formula & symmetry & system & functional & mean density of states in a window of roughly ±0.4 eV centred on E$_F$ [states/eV per atom] \\
\hline
Zr$_4$MoGa$_3$ & I4/mcm & external pressure of 16 GPa & HSE12s & 0.704 \\